Computed values

* (100)-oriented orthorhombic AuCuO<sub>2</sub>Tl<sub>2</sub> surface (space group F222): r2SCAN+U surface energy 0.23 J/m2
* BiSbTe4 (space group P3m1), (11-20) surface: DFT-r2SCAN surface energy 0.38 J/m2
* (310)-oriented cubic CdHg<sub>3</sub>Te<sub>4</sub> surface (space group P-43m): r2SCAN+rVV10 surface energy 0.35 J/m2
* (20-1)-oriented monoclinic As<sub>3</sub>PSn<sub>2</sub>Zn<sub>2</sub> surface (space group C2): r2SCAN+rVV10 (remark: may be polar) surface energy 0.99 J/m2
* (210)-oriented tetragonal Ge<sub>3</sub>O<sub>16</sub>SiTi<sub>4</sub> surface (space group P-42m): DFT-r2SCAN surface energy 1.06 J/m2
* (010)-oriented orthorhombic B<sub>2</sub>TaTi surface (space group Pmc2<sub>1</sub>): DFT-PBEsol surface energy 3.56 J/m2
* (010)-oriented orthorhombic N<sub>4</sub>Sc<sub>3</sub>Zr surface (space group Cmmm): DFT-r2SCAN surface energy 1.47 J/m2
* (11-1)-oriented monoclinic CsGaORb<sub>2</sub>S<sub>2</sub> surface (space group P2<sub>1</sub>/c): DFT-r2SCAN surface energy 0.27 J/m2